Simulation summary

Within r2SCAN, the (001) Pt2Ta surface (Cmcm) (t_film = 7.1 Å) is found to have a N(E) within ~0.2 eV of EF of 0.496 states/eV per atom.

the (110) Ca2Pd3 surface (Cmce) (t_film = 7.0 Å) was studied in r2SCAN, where its N(E) within ~0.2 eV of EF equals 0.382 states/eV per atom.